CdF6RbSc [P312] | r2SCANh | theoretical band gap 7.02 eV
Sr2IrZnC [P4/mmm] | DFT (PBEsol) | minimum optical phonon frequency ω_min at the Γ point (imaginary modes negative) 13.92 cm⁻¹
LaTi2Zn [P4mm] | HSE06 hybrid DFT | density of states within about 0.2 eV of the Fermi energy 0.771 states/eV per atom | mean Fermi velocity ⟨v_F⟩ 3.983 10⁵ m/s | modulus of rigidity (Hill average) 42.94 GPa | modulus of elasticity (Hill average) 108.5 GPa | single-crystal elastic constant C11 125.8 GPa | single-crystal elastic constant C12 28.29 GPa
O4SeTe [Pmc21] | SCAN+rVV10 | formation enthalpy -0.99 eV per atom
AgAl3Ru4Ti2 [P4mm] | r2SCAN meta-GGA | density of states within about 0.2 eV of the Fermi energy 0.378 states/eV per atom
Ba2P [I4/mmm] | HSE06 hybrid DFT | density of states within about 0.2 eV of the Fermi energy 0.388 states/eV per atom | modulus of rigidity (Hill average) 16.44 GPa | modulus of elasticity (Hill average) 41.00 GPa | single-crystal elastic constant C11 47.85 GPa | single-crystal elastic constant C12 3.67 GPa | single-crystal elastic constant C13 19.37 GPa
Tl4As3Bi [P-43m] | HSE06 hybrid DFT | bulk modulus B_0 42 GPa
BeHg7SSe7 [P3m1] | r2SCAN+SOC | volume per atom 27.3 Å3/atom
ordered Hf0.5Ti0.5Ge2 [Amm2], +2.4% biaxial strain in the (001) plane | r2SCAN meta-GGA | cell length a 3.798 Å | cell length b 3.813 Å | length of lattice vector c 14.45 Å | crystal density 8.201 g cm⁻³ | mean nearest-neighbour (NN) spacing 2.683 Å | min. Ti–1NN distance 2.750 Å
CsSe [P-6m2] | r2SCAN meta-GGA | crystal density 3.958 g cm⁻³ | mean nearest-neighbour (NN) spacing 3.058 Å | cell length a 5.809 Å | length of lattice vector c 6.084 Å | mean distance between the cesium site and the 6 closest atoms 3.693 Å
Ir3Mg [Imm2], at 3 GPa | HISS+SOC | volume per atom 13.9 Å3/atom
C2N2Ru3Ti [I4/mmm] | r2SCAN-L | density of states within about 0.2 eV of the Fermi energy 0.971 states/eV per atom
O4RhScZn [Imma], +1.5% biaxial strain in the (100) plane, other dimensions held | evGW0@r2SCAN | theoretical band gap 2.38 eV
ordered PtTa0.75Nb0.25 [I4/mmm] | PET-MAD-S 1.6 (machine-learned potential) | bulk modulus B_0 230 GPa
BrI5K2Th [Cm] | r2SCAN+D3(BJ) (remark: doubtful: the cell and its end members may not have kept one structure) | energy of mixing ΔE_mix (reference states: K2ThI6 and K2ThBr6, both in space group P-31m) 0.537 meV atom⁻¹
BiHgP [P3m1] | PET-OMAD-S (machine-learned potential) | bulk modulus B_0 38 GPa